Computed values

Calculations on ordered Ga0.5Al0.5As in No. 8 (uniaxial [100] strain of +0.8%) with TPSS yield a hole mass (harmonic mean over directions) of 0.175 m_e.
With PBE+D3(BJ), we obtain for MoPtS4 in P-6m2 (+1.6% uniaxial strain along [11-20]) a volume of 18 Å³ per atom.
Calculations on InAl2BSb4 in No. 160 with LDA (remark: without LO-TO splitting) yield a highest zone-center phonon frequency of 539 cm⁻¹.
With HSE06@PBE, we obtain for Sr2LaRuO6 in No. 148 a net magnetic moment of 0.3 μB per atom.